Calculated properties

At the HSE06-D3(BJ)//r²SCAN+rVV10 level, the etch step (*O)SnF3 + H2O(g) → *OH + SnF3(OH)(g) (H2O breaking the last Sn-O back bond; once the site has reacted with 2 HF; Sn in place of the reacting Si atom; the site also has a dative bond to *OH) on hydroxylated α-cristobalite SiO2(101) (4.9 OH/nm², single silanols) (cell area 1.63 nm²) (remark: not checked against measurements) shows a reactant adsorption energy (negative if bound) of -0.94 eV and an energy of reaction for the most favourable site examined, with reactants and products at infinite separation of 1.13 eV. According to HSE06-D3(BJ)//r²SCAN+rVV10 with a ωB97M-V cluster correction, the reaction GeH3SiH3(g) + H* → SiH3* + GeH4(g) (exchange with a surface group; the molecule's Si atom gives one of its own H atoms to the leaving group, and takes the surface's) at a surface Si atom on (2×1) phase of H-capped Si(001) (cell area 2.36 nm²) (remark: not checked against measurements) has a reactant adsorption energy (negative if bound) of -0.50 eV, a reaction energy with reactants and products at infinite separation of -0.20 eV, a reaction energy from isolated reactants to adsorbed products (before desorption) of -0.39 eV and a ΔE_des (gaseous product) of 0.19 eV. According to rev-vdW-DF2//r²SCAN+rVV10, the reaction N-Al(NH2)(OiPr)* + NH3 → N-Al(NH2)2* + iPrOH (co-reactant's ligand exchange; following N-H* + AlMe2(OiPr) → N-AlMe(OiPr)* + CH4 and then N-AlMe(OiPr)* + NH3 → N-Al(NH2)(OiPr)* + CH4; the grafted Al is bonded to one N and two NH2 of the surface) on β-Si3N4(0001) with 6.0 NH2 and 6.0 NH per nm² (1.50 nm² cell) (remark: not checked against measurements; includes a rearrangement of the surface; other bonds change too) has a reactant adsorption energy (negative if bound) of -0.54 eV. At the RPBE//r²SCAN+rVV10 level, the reaction PH2C(CH3)3(g) → PH2* + C(CH3)3* (dissociative adsorption) at the two atoms of one dimer (bare Ge and bare Ge) on otherwise H-covered Ge(001)-2×1 (2.56 nm² cell) (remark: not checked against measurements) shows an adsorption energy before reaction (negative if bound) of -0.49 eV and a reaction energy relative to the separated reactants of -0.74 eV.